DFT results

Within PBEsol, In8As3PSb4 (P3m1) is found to have an excess enthalpy over a mechanical mixture of P3m1 In2AsSb and P3m1 In2PSb of -0.085 meV atom⁻¹.